Calculated properties

Task: estimate the DFT (r2SCAN) result for Ti4SiN2 (space group Cmcm).
Answer: lowest Γ-point optical vibrational wavenumber 127 1/cm and maximum zone-center phonon frequency without the nonanalytic correction 593 1/cm